Simulation summary

With r²SCAN, we obtain for KTi₃N₄ (R-3m) a density ρ of 4.45 g/cm³, an atomization energy per atom of 5.79 eV per atom and a total density of states (TDOS) at E_F of 0.30 per eV per atom.